We ran HSE06 (partly with r²SCAN force constants) + T-matrix and Boltzmann transport on P replacing As (P_As) in InAs (indium arsenide) (neutral, defect concentration 1 × 10²⁰ cm⁻³) (remark: the same calculation in r2SCAN missed its lab check) and found that its lattice thermal conductivity at 300 K (with only the defect's mass change) is 25.5 W/(m K) and its lattice thermal conductivity at 300 K (with only the defect's force-constant change) is 26.7 W/(m K).
We ran r²SCAN-D4//PBE0-D3(BJ) on the gas-phase reaction TaEtF4 → TaF4 + Et and found that its bond dissociation enthalpy at 298 K is 259.5 kJ/mol.
When isolated Hf atom on substrate-free single-layer h-BN with a 21.8° misorientation tilt boundary of pentagons and heptagons having homonuclear B-B bonds is calculated with r²SCAN+rVV10 (remark: this method missed its lab check; an electronic state is unsure), the energy relative to the free atom (at the transition state for passing through) is 0.84 eV, the energy relative to bulk Hf (at the transition state for passing through) is 7.53 eV and the energy relative to an adatom on the pristine sheet (at the transition state for passing through) is 1.71 eV.
When wurtzite AlN with Ca on 16.7% of the cation sites and Zr on 16.7% of the cation sites ((0001) film at +3% biaxial strain, one quasi-random Al32Ca8Zr8N48 cell) is calculated with r²SCAN+rVV10 (remark: not checked against measurements), the lattice constant a is 3.405 Å and the lattice constant c is 4.976 Å.
We ran rev-vdW-DF2 on an adlayer of MoCp on Mo(110) (1.75 nm² of surface per periodic cell) (remark: not checked against measurements) and found that its mean formation energy per adsorbate (0.6 per nm², against Mo(s), CH4(g) and H2(g)) is 4.98 eV, its mean formation energy per adsorbate (1.7 per nm², against Mo(s), CH4(g) and H2(g)) is 4.37 eV, its mean formation energy per adsorbate (2.9 per nm², against Mo(s), CH4(g) and H2(g)) is 4.50 eV, its mean formation energy per adsorbate (3.4 per nm², against Mo(s), CH4(g) and H2(g)) is 4.51 eV and its mean formation energy per adsorbate (4.0 per nm², against Mo(s), CH4(g) and H2(g)) is 4.59 eV.
When Al0.75Sc0.25N (wurtzite), Hf content 6.25% of cation sites, compensating cation vacancies 2.08% of cation sites ((0001) film, 0% biaxial strain, one Al32Sc12Hf3N48 SQS) is calculated with r2SCAN (remark: not checked against measurements), the static permittivity perpendicular to c (at fixed strain) is 9.49 and the static permittivity along c (at fixed strain) is 14.98.
When the reaction O-HfCl3* + H2 → O-HfHCl2* + HCl (co-reactant's ligand exchange; following O-H* + HfCl4 → O-HfCl3* + HCl; the grafted Hf is bonded to one O and one OH of the surface) on OH-terminated α-cristobalite SiO2(101), 4.9 single SiOH/nm² (cell cross-section 1.63 nm² parallel to the surface) is calculated with HSE06-D3(BJ)//r²SCAN+rVV10 (remark: r2SCAN+rVV10 missed its lab check on barriers), the activation barrier (from the adsorbed state) is 1.66 eV, the transition-state energy (relative to the separated reactants) is 1.56 eV, the reverse barrier (from the adsorbed products) is 0.11 eV and the overall barrier (largest rise from any state to a later one, desorption included) is 1.96 eV.
When a C atom (bonded to N and 2 C; 2.1 Å above the adsorbate-free surface's top heavy atom) of intact adsorbed benzotriazole on Ru(0001), with a quarter layer of O in hcp hollows (2×2) (coverage 0.99 per nm²) is calculated with RPBE ΔSCF on r²SCAN+rVV10 geometries (remark: not checked against measurements), the core-level C 1s binding-energy shift (relative to C bonded to N and 2 C in gaseous benzotriazole, 1.38, 1.40 and 1.41 Å from its heavy neighbours, after adding the adsorbate-free surface's work function) is -0.71 eV.